DFT-HSE06 gives C on O's site in HfO2 [Pca21] (charge +1, spin 1/2, on the O site with 4 Hf at a mean 2.18 Å, about C1 symmetry, nucleus: Hf with 6 O at 2.02 to 2.35 Å and 1 C at 2.51 Å, 2.51 Å from the atom with the most spin) (remark: the electron may be partly the host's own; the isotropic part lacks core polarization) an isotropic ¹⁷⁷Hf hyperfine coupling a of 28.9 MHz and an axial ¹⁷⁷Hf hyperfine coupling b (A∥ = a + 2b) of 6.93 MHz.